Simulation summary

crystal & system & functional & remark & log10 of the uptake selectivity for Ru(0001) over Si$_3$N$_4$ (ratio of rates) at 150 °C & log10 of the uptake selectivity for Ru(0001) over Si$_3$N$_4$ (ratio of rates) at 250 °C & log10 of the uptake selectivity for Ru(0001) over Si$_3$N$_4$ (ratio of rates) at 350 °C \\
\hline
uncovered Ru(0001) vs. NH$_2$/NH-terminated amorphous Si$_3$N$_4$ (4.3 and 4.3 per nm² respectively) & initial uptake of bis(2,4-dimethylpentadienyl)ruthenium after the inhibitor (dimethylamino)trimethylsilane (100 Pa; a full layer wherever it stays), under 10 Pa of precursor & transition-state theory on optB88-vdW//r²SCAN+rVV10 (no better than guessing on published processes) & r2SCAN+rVV10 missed its lab check on sticking probabilities; first steps on ideal surfaces, not a film's selectivity; one patch of a glass that a learned potential made; the slab has a lower form; this approach missed its lab check on selectivity; uptake on Ru(0001) may be too high & -2.8 & -4.0 & -4.3 \\